Simulation summary

Calculations on a shorted capacitor of polar (Pca21) Hf0.5Zr0.5O2 (111) between Ru(0001) electrodes (6 cation planes thick, ordered alloy, hcp Ru strained to fit the film, abrupt single-domain model, polarization counted from cubic fluorite, with Mo in place of the metal of the electrode's first plane at its top interface, at the top electrode) with r2SCAN+rVV10 (remark: this method missed its lab check; includes any change in the interface's bonding) yield a Φn(P away from electrode) − Φn(P toward electrode) of -0.12 eV and an eff. screening length of -0.015 Å.

With DD-PBE0 on HSE06 geometries, we obtain for a pair made of Si-site Ti and H at an interstitial site in 4H-silicon carbide (4H polytype, charge 0, spin 1/2, on the quasi-cubic site of Si, about Cs symmetry, nucleus: Ti with 1 H at 1.78 Å and 5 C at 1.98 to 2.55 Å, part of the defect and with the most spin) (remark: not checked against measurements; this charge is never the stable one) an e²qQ/h of ⁴⁷Ti of 59.5 MHz.

With r2SCAN on HSE06 geometries, we obtain for a pair made of Hf-site Ca and O-site S in monoclinic hafnia (charge +1, spin 1/2, on the O site with 3 Hf at a mean 2.08 Å, about C1 symmetry, nucleus: Hf with 6 O at 2.02 to 2.20 Å and 1 S at 2.50 Å, 2.5 Å from the atom with the most spin) (remark: this charge is never the stable one) an atomic spin population (Voronoi partitioning) of -0.001 electrons.

Calculations on an O atom (bonded to 2 In and 2 Zn; 3.66 Å from the defect) at an O vacancy (charge +2; the missing O was bonded to 1 In and 3 Zn; nearest metals Zn at 2.2 Å, In at 2.3 Å, Zn at 2.3 Å, Zn at 2.5 Å and Zn at 3.3 Å) in a-In-Zn-O (cation ratio In:Zn = 1:5) with r²SCAN (remark: not checked against measurements; a learned potential made the glass; without the cell's charged background, about 0.2 eV higher per unit of positive charge; with the core hole its sign may differ) yield an initial-state O 1s core-level binding energy shift relative to the O average in the defect-free film of -0.16 eV and a defect-induced initial-state shift in the O 1s binding energy of the same atom of 0.20 eV.

Calculations on Al-site Li in aluminum nitride (charge +1, spin 3/2, about C3v symmetry, nucleus: Al with 4 N at 1.87 to 1.90 Å, 1.9 Å from the atom with the most spin, mean of 6 alike) with HSE06 yield an aluminum-27 nuclear quadrupole coupling eQV_zz/h of 3.92 MHz, a quadrupolar asymmetry parameter ηQ of 0.44, an atomic spin population (Voronoi partitioning) of -0.003 electrons, a s-projected spin magnetization within the atom's PAW sphere of -0.003 electrons, a PAW-sphere p spin population of the atom of -0.005 electrons and a d-orbital spin population in the atom's PAW sphere of 0.004 electrons.

With r2SCAN+rVV10, we obtain for the reaction H(g) + F* → HF(g) (abstraction by a radical) at a surface Ge atom on fluorine-covered germanium (111) surface (surface cell area 1.25 nm²) (remark: not checked against measurements) a pre-reaction adsorption energy, negative when bound of -0.02 eV, a reaction energy from separated reactants to adsorbed products, before desorption of -1.78 eV and an E_des (product) of 0.45 eV.

Calculations on the CH3/CoSi(100) adsorption system (Co/Si-terminated, 3.4 CH2CHCH2/nm² preadsorbed) (1.17 nm² surface supercell) with rev-vdW-DF2 (remark: this method missed its lab check on clean surfaces) yield a ΔE_ads (negative for stable adsorption) of -1.80 eV and a shift in adsorption energy vs. the clean surface (positive if weaker) of 0.49 eV.

With PBEsol ΔSCF on r2SCAN+rVV10 geometries, we obtain for a C atom (bonded to O and Co; one of 2 alike) of intact adsorbed dicobalt hexacarbonyl tert-butylacetylene on bare C54-TiSi2(001) (coverage 0.64 per nm²) (remark: not checked against measurements; the thin slab distorts; the surface is metastable, as it has a lower form; partly dissociated, with a bond stretched by over 18%) a core-level C 1s binding-energy shift (relative to C bonded to O and Co in gaseous CCTBA, a mean over 6 such atoms, after adding the adsorbate-free surface's work function) of -3.23 eV.

With rev-vdW-DF2, we obtain for CH3CH(CH3)OH adsorbed on Mo(110) precovered with 2.7 CH2CHCH2 per nm² (1.12 nm² cell) a net adsorbate charge (Bader partitioning of the electron density) of -0.06 e, an adsorption-induced work function change of -0.47 eV and a top harmonic vibrational frequency of the adsorbed species of 3380 cm^-1.

Calculations on F at an interstitial site in divanadium nitride [P-31m] (energetically preferred site, F with 6 V and 8 N neighbors, referenced to F2 gas) with r2SCAN+rVV10 on rescaled r2SCAN geometries (remark: not checked against measurements) yield a dissolution energy neglecting zero-point vibrations of -0.81 eV and a solution energy including r2SCAN zero-point energy of -0.79 eV.

With ωB97M-V/SMD//B3LYP-D4, we obtain for the aqueous cleavage of the Si-O bond of Si(OH)3-OPO(OH)2 (a cluster model of phosphosilicate glass) by HF with H3PO4 (3 more waters included explicitly, 1 mol dm⁻³ etchant with its components already associated, proceeds associatively) (remark: this method missed its lab check) a reactant complex (RC) electronic energy relative to infinitely separated reactants of -81.3 kJ mol⁻¹, a ΔEel(separated reactants → TS1, Si–F formation + 2 H transfers) of -43.8 kJ mol⁻¹, a relative electronic energy of the adduct intermediate (separated reactants set to zero) of -93.9 kJ mol⁻¹, an electronic energy of TS2 (Si-O bond cleavage) relative to the separated reactants of -71.4 kJ mol⁻¹ and an electronic energy of the exit-channel complex relative to the separated-reactant asymptote of -101.5 kJ mol⁻¹.

With PBEsol on r2SCAN+rVV10 geometries, we obtain for the 8-formula-unit perovskite BaZrO3 cell containing 1 Zn and 2 Ta in place of Zr atoms (lowest-energy configuration found, zero stress, space group P4/mmm, pseudocubic axes with a ≤ b ≤ c) (remark: not checked against measurements; its symmetry isn't settled) an avg. Ba Born effective charge (BEC, aa component) of 2.76 e, a mean Born charge of barium in the b direction of 2.78 e, a mean barium Born dynamical charge along c of 2.78 e, an avg. Zn Born effective charge (BEC, aa component) of 2.78 e, a mean Born charge of zinc in the b direction of 2.88 e and a mean zinc Born dynamical charge along c of 2.88 e.

With RPBE on r2SCAN geometries, we obtain for K in solid solution in tantalum [Im-3m] (remark: the same calculation in r2SCAN missed its lab check on differences between solutes; may not be converged with the cell's size; this route is in doubt) an equilibrium Ea for diffusion via vacancies, from the ground-state site of 2.71 eV.

With ωB97M-V/SMD//B3LYP-D4, we obtain for the third transition state in the aqueous oxidation of the Si-H bond of SiH2(OH)-H by peracetic acid (3 further explicit waters, etchant at 1 mol/L, multistep oxidation; at this point: H-O forms, Si-H breaks, O-O breaks and 3 H transfers) a Wiberg bond order between the central Si and the leaving H of 0.59, a partial charge on the central Si from IAO population analysis of 1.10 e and a q_IAO(leaving H) of -0.16 e.

With harmonic transition-state theory on rev-vdW-DF2, we obtain for SiHCl3* → SiHCl2* + Cl* on the Si-terminated tetragonal MoSi2(112) surface with 1.8 C6H6/nm² preadsorbed (1.65 nm² surface supercell) (remark: this method missed its lab check on clean surfaces' barriers; a lower path may have been missed; the saddle is mainly another motion than the bond's breaking) a log₁₀ of the forward rate constant kf (s⁻¹) at 200 °C of 7.6, a log₁₀ of the forward rate constant kf (s⁻¹) at 300 °C of 8.4, a log₁₀ of the forward rate constant kf (s⁻¹) at 400 °C of 8.9 and a log10 of the reactive sticking coefficient at 300 °C, neglecting site blocking by the layer of -2.5.

With r2SCAN ΔSCF on r2SCAN+rVV10 geometries, we obtain for a Cl atom (bonded to Si; one of 2 alike) of intact adsorbed SiCl2 on Si(100)-(2×1), with one OH and one H on each dimer, and every OH on the same side of the row (coverage 0.85 per nm²) (remark: its lab check passed, but had no case like this; the surface is metastable, as it has a lower form; at best metastable, as a reacted form is lower) a Cl 2p3/2 BE (vs. E_vac of the adsorbate-free surface, one-point calibration to experiment) of 203.26 eV.